Crystal  Symmetry  Case  Functional  Remark  Result
Pd8 Pt1 Sn2  -  (001) film, with a thickness of about 12 Å, orientation given in the ordered crystal's own axes  r2SCAN-L  -  vacuum work function 4.75 eV
Al1 Ga4 N2 P3  R3m, No. 160  Si at the Ga position (site 3 of 4), 1 out of 12  DFT-r2SCAN  -  energy of substitution 0.57 eV
Al5 Ga3 N8  Pm, No. 6  Sn at the Al position (site 3 of 4), 1 out of 10  MS2  -  theoretical largest eigenvalue gap in the neighborhood of the Fermi level 2.664 eV; theoretical energy of the lowest unoccupied state relative to the highest occupied state 0.000 eV
Cd1 S2 Zn1  P-4m2, No. 115  (100) surface, film 17.7 angstroms in thickness  DFT-PBEsol  -  electron affinity 4.34 eV
Cl4 Hg1 In2 Pb1  C2/m, No. 12  (010) surface, film 8.7 angstroms in thickness  DFT-HSE06  -  ionization potential (IP) 5.72 eV
GaAl3P2Sb2  Cm  (010) surface, 8.2 Å film  HISS  -  ionization potential (IP) 5.87 eV
Mg1 Pb3 S6 Sn2  P3m1, No. 156  P at the S position (site 6 of 6), 1 out of 18  DFT-HSE06  doubtful: the cells may differ in a second way, such as a distortion that only some of them made, so their differences needn't come from the stated change  energy of substitution 2.00 eV
Ga3 Ge2 Sc3 Zn1  P-62m, No. 189  (10-10) surface, film 11.8 angstroms in thickness  r2SCAN+D3(BJ)  -  density of states within about 0.2 eV of the Fermi energy 0.396 states/eV per atom